Calculated properties

Formula & System & Theory & As–O bond length for the oxo ligand [Å] & Bond distance between arsenic and the hydroxyl oxygen [Å] \\
\hline
aqueous [AsO3(OH)]²⁻ & tetrahedral, singlet & B3LYP-D4/C-PCM with no outer waters & 1.686 & 1.828 \\